DFT results

- zinc substituting for aluminum near the interface of amorphous Al2O3 on amorphous InGaZn4O7, 0.9 Å from interface 1 in a-Al2O3, coordinated by 4 O: DFT-HSE06 (remark: one site in one model) integrated spin density in charge state -1 0.00 μB, distance from the Zn atom to its nearest bonded neighbor, O, in the -1 charge state 1.926 Å, IAO charge on the zinc atom (q = -1) 1.53 e